Simulation summary

| compound | functional | remark | result |
|---|---|---|---|
| P42/nmc HfO2(100)/Ia-3 In2O3(110) heterostructure | r2SCAN+rVV10 with HSE06 band edges | - | VBO (HfO2 relative to In2O3) 0.0838 eV; CBO (HfO2 relative to In2O3) 3.79 eV |
| F-43m ZnS(100) on I41/a SrZnF4(001) | r2SCAN+rVV10 with HSE06 band edges | - | VBO (ZnS relative to SrZnF4) 4.67 eV; CBO (ZnS relative to SrZnF4) 0.421 eV |
| C2/c PrNbO4(010)/P-4m2 Ga2AsP(100) [zincblende (110)] heterostructure | r2SCAN+rVV10 with HSE06 band edges | 4f levels left out | VBO (PrNbO4 relative to Ga2AsP) -3.70 eV; CBO (PrNbO4 relative to Ga2AsP) -0.226 eV |
| F-43m AlAs(110)/F-43m BP(110) heterostructure | r2SCAN+rVV10 with HSE06 band edges | - | VBO (AlAs relative to BP) -0.575 eV; CBO (AlAs relative to BP) -0.545 eV |
| P-3m1 CaO2H2(0001)/P63/mmc MoTe2(0001) heterostructure, coincidence cell 2 | r2SCAN+rVV10 with HSE06 band edges | - | VBO (CaO2H2 relative to MoTe2) -0.912 eV; CBO (CaO2H2 relative to MoTe2) 4.02 eV |
| Fm-3m ZrO2(110)/F-43m TiPtSn(110) heterostructure | r2SCAN+rVV10 with HSE06 band edges | - | VBO (ZrO2 relative to TiPtSn) -3.48 eV; CBO (ZrO2 relative to TiPtSn) 0.311 eV |
| P-3m1 MgBr2(0001)/P42/mnm SnO2(110) heterostructure, coincidence cell 2 | r2SCAN+rVV10 with HSE06 band edges | - | VBO (MgBr2 relative to SnO2) 1.11 eV; CBO (MgBr2 relative to SnO2) 3.72 eV |
| Fdd2 Ba3P4(010)/Pmc21 AlInN2(100) [wurtzite (11-20)] heterostructure | r2SCAN+rVV10 with HSE06 band edges | - | VBO (Ba3P4 relative to AlInN2) 1.41 eV; CBO (Ba3P4 relative to AlInN2) -0.0337 eV |
| P-31m SrSb2O6(11-20) on Pnma YCrO3(110) | r2SCAN+rVV10 with HSE06 band edges | - | VBO (SrSb2O6 relative to YCrO3) -1.93 eV; CBO (SrSb2O6 relative to YCrO3) -1.51 eV |
| R3m MoS2(0001)/P212121 BaSiO3(001) heterostructure | r2SCAN+rVV10 with HSE06 band edges | - | VBO (MoS2 relative to BaSiO3) 1.21 eV; CBO (MoS2 relative to BaSiO3) -3.84 eV |
| I4/mcm Ba3SiO5(112)/P2/c InTaO4(110) heterostructure | r2SCAN+rVV10 with HSE06 band edges | - | VBO (Ba3SiO5 relative to InTaO4) 2.81 eV; CBO (Ba3SiO5 relative to InTaO4) 2.39 eV |
| Immm RbO(011) on P42/mnm TiO2(100) | r2SCAN+rVV10 with HSE06 band edges | - | VBO (RbO relative to TiO2) 2.20 eV; CBO (RbO relative to TiO2) 2.32 eV |
| Pnma SrCO3(101)/Pbca HfO2(010) heterostructure | r2SCAN+rVV10 with HSE06 band edges | - | VBO (SrCO3 relative to HfO2) -0.281 eV; CBO (SrCO3 relative to HfO2) 0.112 eV |
| F-43m GaP(110)/Pm-3m LaAlO3(110) heterostructure, coincidence cell 2 | r2SCAN+rVV10 with HSE06 band edges | - | VBO (GaP relative to LaAlO3) 3.20 eV; CBO (GaP relative to LaAlO3) 0.544 eV |
| P-3m1 Sm2O2S(0001)/Fm-3m HoN(100) heterostructure | r2SCAN+rVV10 with HSE06 band edges | 4f levels left out | VBO (Sm2O2S relative to HoN) -1.71 eV; CBO (Sm2O2S relative to HoN) 1.40 eV |
| F-43m AlAs(110) on F-43m SiGe(110) | r2SCAN+rVV10 with HSE06 band edges | - | VBO (AlAs relative to SiGe) -0.975 eV; CBO (AlAs relative to SiGe) -0.00297 eV |